scalar-relativistic LDA gives an isolated neutral Sr–Os atom pair (lowest electronic state found, head-on collision, by centre-of-mass energy) (remark: not checked against measurements) a distance of closest approach r0 at E = 300 eV of 0.939 Å, a distance of closest approach r0 at E = 1000 eV of 0.701 Å and a distance of closest approach r0 at E = 3000 eV of 0.516 Å.

scalar-relativistic ωB97M-V predicts that an isolated neutral O–Co atom pair (lowest electronic state found, head-on collision, by centre-of-mass energy) (remark: not checked against measurements) has a distance of closest approach r0 at E = 1 eV of 1.253 Å, a distance of closest approach r0 at E = 3 eV of 1.204 Å, a distance of closest approach r0 at E = 10 eV of 1.094 Å, a distance of closest approach r0 at E = 30 eV of 0.936 Å, a distance of closest approach r0 at E = 100 eV of 0.725 Å and a distance of closest approach r0 at E = 300 eV of 0.549 Å.

scalar-relativistic r2SCAN predicts that an isolated neutral Se–Lu atom pair (lowest electronic state found, head-on collision, by centre-of-mass energy) (remark: not checked against measurements) has a distance of closest approach r0 at E = 1000 eV of 0.669 Å and a distance of closest approach r0 at E = 3000 eV of 0.4923 Å.

scalar-relativistic r2SCAN predicts that an isolated pair of neutral Mo and Au atoms (lowest electronic state found, head-on collision, by centre-of-mass energy) (remark: not checked against measurements) has a distance of closest approach r0 at E = 1000 eV of 0.733 Å and a distance of closest approach r0 at E = 3000 eV of 0.536 Å.

scalar-relativistic CCSD(T) predicts that an isolated neutral Cl–W atom pair (lowest electronic state found, head-on collision, by centre-of-mass energy) (remark: not checked against measurements) has a distance of closest approach r0 at E = 300 eV of 0.825 Å, a distance of closest approach r0 at E = 1000 eV of 0.589 Å and a distance of closest approach r0 at E = 3000 eV of 0.4173 Å.

scalar-relativistic CCSD(T) gives an isolated neutral K–V atom pair (lowest electronic state found, head-on collision, by centre-of-mass energy) (remark: not checked against measurements) a distance of closest approach r0 at E = 10 eV of 1.535 Å, a distance of closest approach r0 at E = 30 eV of 1.251 Å, a distance of closest approach r0 at E = 100 eV of 0.944 Å, a distance of closest approach r0 at E = 300 eV of 0.710 Å, a distance of closest approach r0 at E = 1000 eV of 0.4813 Å and a distance of closest approach r0 at E = 3000 eV of 0.3197 Å.

scalar-relativistic MP2 gives an isolated pair of neutral Pd and Ir atoms (lowest electronic state found, head-on collision, by centre-of-mass energy) (remark: not checked against measurements; lacks spin-orbit coupling, which matters here) a distance of closest approach r0 at E = 1 eV of 1.885 Å, a distance of closest approach r0 at E = 3 eV of 1.802 Å, a distance of closest approach r0 at E = 10 eV of 1.636 Å, a distance of closest approach r0 at E = 30 eV of 1.440 Å and a distance of closest approach r0 at E = 100 eV of 1.194 Å.

scalar-relativistic CCSD(T) gives an isolated neutral Tc–Au atom pair (lowest electronic state found, head-on collision, by centre-of-mass energy) (remark: not checked against measurements) a distance of closest approach r0 at E = 1 eV of 2.012 Å, a distance of closest approach r0 at E = 3 eV of 1.914 Å, a distance of closest approach r0 at E = 10 eV of 1.721 Å, a distance of closest approach r0 at E = 30 eV of 1.482 Å and a distance of closest approach r0 at E = 100 eV of 1.207 Å.

scalar-relativistic Hartree-Fock gives an isolated neutral Sc–Zn atom pair (lowest electronic state found, head-on collision, by centre-of-mass energy) (remark: not checked against measurements) a distance of closest approach r0 at E = 3000 eV of 0.3538 Å.

scalar-relativistic CCSD(T) gives an isolated pair of neutral Co and Au atoms (lowest electronic state found, head-on collision, by centre-of-mass energy) (remark: not checked against measurements; less sure, as one determinant describes the pair poorly) a distance of closest approach r0 at E = 1 eV of 1.888 Å, a distance of closest approach r0 at E = 3 eV of 1.789 Å and a distance of closest approach r0 at E = 10 eV of 1.600 Å.

scalar-relativistic MP2 gives an isolated neutral Al–Sn atom pair (lowest electronic state found, head-on collision, by centre-of-mass energy) (remark: not checked against measurements) a distance of closest approach r0 at E = 1 eV of 1.944 Å, a distance of closest approach r0 at E = 3 eV of 1.815 Å, a distance of closest approach r0 at E = 10 eV of 1.589 Å, a distance of closest approach r0 at E = 30 eV of 1.309 Å, a distance of closest approach r0 at E = 100 eV of 1.017 Å and a distance of closest approach r0 at E = 300 eV of 0.783 Å.

scalar-relativistic r2SCAN predicts that an isolated neutral Ar–In atom pair (lowest electronic state found, head-on collision, by centre-of-mass energy) (remark: not checked against measurements) has a distance of closest approach r0 at E = 1 eV of 2.376 Å, a distance of closest approach r0 at E = 3 eV of 2.063 Å, a distance of closest approach r0 at E = 10 eV of 1.721 Å, a distance of closest approach r0 at E = 30 eV of 1.418 Å, a distance of closest approach r0 at E = 100 eV of 1.090 Å and a distance of closest approach r0 at E = 300 eV of 0.824 Å.